{"compound": "free-standing Hf0.5Zr0.5O2 slab (parent phase: tetragonal P42/nmc, orientation: (001), cation layers: 2)", "system": "indexed on a 3.6 × 3.6 × 5.2 Å cell, Hf and Zr in alternate planes, with 2 × (O replaced by 2 F) on each face per 26 Å² cell", "method": "one-shot HSE06 on r²SCAN+rVV10 orbitals and geometries", "remark": "not checked against measurements; the film left that phase as it relaxed, and what it became depends on the search; the k-mesh can miss a band edge", "VBM depth below the mean vacuum level of the two faces [eV]": 8.85, "mean electron affinity of the two faces [eV]": 2.70, "calculated bandgap energy (counting any surface states) [eV]": 6.15}
{"compound": "free-standing (110) slab of polar orthorhombic (Pca21) ZrO2 with 8 cation layers", "system": "polar axis c, with 3 × (O added as a peroxide) on each face per 37 Å² cell", "method": "one-shot HSE06 on r²SCAN+rVV10 orbitals and geometries", "remark": "not checked against measurements; the k-mesh can miss a band edge", "VBM depth below the mean vacuum level of the two faces [eV]": 8.09, "mean electron affinity of the two faces [eV]": 3.31, "calculated bandgap energy (counting any surface states) [eV]": 4.78}
{"compound": "free-standing HfO2 slab (parent phase: monoclinic P21/c, orientation: (100), cation layers: 6)", "system": "2×1 cell, bare", "method": "HSE06 on r²SCAN+rVV10 geometries", "remark": "not checked against measurements; the k-mesh can miss a band edge", "VBM depth below the mean vacuum level of the two faces [eV]": 8.28, "mean electron affinity of the two faces [eV]": 3.02, "calculated bandgap energy (counting any surface states) [eV]": 5.25}